Calculated properties

| Formula | Symmetry | System | Method | Remark | Surface energy σ [J/m²] |
|---|---|---|---|---|---|
| SrNbO$_3$ (strontium niobium oxide) | Pnma, No. 62 | (121) surface | r2SCAN+rVV10 | - | 1.69 |
| LiCa$_3$RuO$_6$ (lithium calcium ruthenium oxide) | R$\bar{3}$c, No. 167 | (10$\bar{1}$1) surface | r2SCAN meta-GGA | may be polar | 1.32 |
| Sr24Hf5WO36 | P-3 | (1-20) surface | r2SCAN meta-GGA | - | 0.85 |
| Cu3Au-type PtCu$_3$ (110) surface | - | - | r2SCAN meta-GGA | - | 1.88 |
| Gd$_2$Pt intermetallic | Pnma, No. 62 | (010) surface | r2SCAN meta-GGA | - | 0.96 |
| Ho$_2$Al$_3$ intermetallic | Fdd2, No. 43 | (301) surface | r2SCAN meta-GGA | - | 1.42 |
| NiOsSb$_6$ (nickel osmium antimonide) | C2/m, No. 12 | (100) surface, no spin | DFT (PBEsol) | - | 0.89 |
| Sc$_3$Mg$_2$Tc intermetallic | P$\bar{3}$m1, No. 164 | (0001) surface | r2SCAN+rVV10 | - | 1.25 |
| Nd$_2$GaTe (neodymium gallium telluride) | Cmcm, No. 63 | (010) surface | r2SCAN meta-GGA | - | 0.30 |
| V$_3$Te (vanadium telluride) | Pm$\bar{3}$n, No. 223 | (110) surface | r2SCAN meta-GGA | - | 1.73 |
| Ca$_3$AlAs$_3$ (calcium aluminum arsenide) | Pnma, No. 62 | (001) surface | r2SCAN+rVV10 | - | 0.77 |
| Ta$_8$Nb$_3$W$_2$ intermetallic | P$\bar{1}$, No. 2 | ($\bar{2}$11) surface | r2SCAN meta-GGA | - | 2.64 |
| La$_3$AuO (lanthanum gold oxide) | Pnma, No. 62 | (010) surface | r2SCAN meta-GGA | - | 0.89 |
| C6 N6 O3 (100) surface | P2$_1$, No. 4 | - | r2SCAN+rVV10 | - | 0.18 |
| WCo$_7$ intermetallic | P$\bar{6}$m2, No. 187 | (30$\bar{3}$1) surface | r2SCAN meta-GGA | - | 2.65 |
| Ta$_3$Cr$_3$N (tantalum chromium nitride) | Fd$\bar{3}$m, No. 227 | (111) surface | r2SCAN meta-GGA | - | 2.64 |